Simulation summary

According to transition-state theory on optB88-vdW//r2SCAN+rVV10 (no better than guessing on published processes), the initial uptake of MoCl5 after the inhibitor 3-hexyne (100 Pa; a layer with a one-molecule gap in each cell wherever it stays) on bare Mo(110) versus hydroxylated monoclinic ZrO2(-111), with 4.5 bridging OH per nm² (precursor at 10 Pa) (remark: r2SCAN+rVV10 missed its lab check on sticking probabilities; first steps on ideal surfaces, not a film's selectivity; this approach missed its lab check on selectivity; uptake on Mo(110) may be too high; uptake on ZrO2 is rough) has a log10 of the relative uptake rate on Mo(110) versus ZrO2 at 250 °C of 0.0, a log10 of the relative uptake rate on Mo(110) versus ZrO2 at 400 °C of 0.0 and a log10 of the relative uptake rate on Mo(110) versus ZrO2 at 550 °C of 0.0.